{"compound": "bare α-Al2O3(1-102)", "system": "recoil ejection of O from the surface, 11.69 eV primary knock-on atom O in the topmost position, 3 O–Al bonds to the slab, directed along the normal toward vacuum, 1.22 nm² cell, 0 K, one simulation", "method": "r2SCAN molecular dynamics", "rise of the O (at 58.03 fs) [Å]": 3.58, "rise of the O (at 73.91 fs) [Å]": 4.08}
{"compound": "bare monoclinic HfO2(-111)", "system": "recoil ejection of O from the surface, kick along the outward normal to the O atom, which has 3 O-Hf bonds to the surface and lies 0.46 Å below the highest atom, 1.31 nm² cell at 0 K, one trajectory after a recoil of 10.77 eV", "method": "r2SCAN molecular dynamics", "rise of the O (at 4.81 fs) [Å]": 0.54, "rise of the O (at 10.15 fs) [Å]": 1.07, "rise of the O (at 15.52 fs) [Å]": 1.51, "rise of the O (at 23.76 fs) [Å]": 2.04, "rise of the O (at 33.86 fs) [Å]": 2.57, "rise of the O (at 43.55 fs) [Å]": 3.00}
{"compound": "α-cristobalite SiO₂(101) surface with 4.9 F atoms per nm²", "system": "recoil ejection of O from the surface, kick 25° from the outward normal at a random open azimuth to the O atom, which has 2 O-Si bonds to the surface and lies 1.42 Å below the highest atom, 1.63 nm² cell at 0 K, one trajectory after a recoil of 14.03 eV", "method": "r2SCAN molecular dynamics", "rise of the O (at 57.24 fs) [Å]": 3.52}
{"compound": "initially bare TiN(100), then modified (N replaced by O: 8.4 per nm²)", "system": "recoil ejection of O from the surface, single trajectory, O bonded to 5 Ti atoms of the slab and 0.18 Å lower than the highest atom, given 9.712 eV of kinetic energy along the outward normal, 0.71 nm² supercell, T = 0 K", "method": "r2SCAN molecular dynamics", "rise of the O (at 49.93 fs) [Å]": 3.56, "rise of the O (at 60.57 fs) [Å]": 4.01}
{"compound": "bare amorphous InGaZnO4", "system": "recoil ejection of O from the surface, kick along the outward normal to the O atom, which has 1 O-In and 1 O-Ga bonds to the surface and is outermost, 1.16 nm² cell at 0 K, one trajectory after a recoil of 6.035 eV", "method": "r2SCAN molecular dynamics", "remark": "a learned potential made the glass", "rise of the O (at 6.61 fs) [Å]": 0.53, "rise of the O (at 15.31 fs) [Å]": 1.05, "rise of the O (at 27.83 fs) [Å]": 1.57, "rise of the O (at 44.16 fs) [Å]": 2.07, "rise of the O (at 62.16 fs) [Å]": 2.52}
{"compound": "bare rutile SnO2(110)", "system": "recoil ejection of O from the surface, kick along the outward normal to the O atom, which has 2 O-Sn bonds to the surface and is outermost, 1.29 nm² cell at 0 K, one trajectory after a recoil of 6.169 eV", "method": "r2SCAN molecular dynamics", "rise of the O (at 6.53 fs) [Å]": 0.53, "rise of the O (at 14.99 fs) [Å]": 1.06, "rise of the O (at 26.75 fs) [Å]": 1.58, "rise of the O (at 40.36 fs) [Å]": 2.02, "rise of the O (at 61.36 fs) [Å]": 2.53}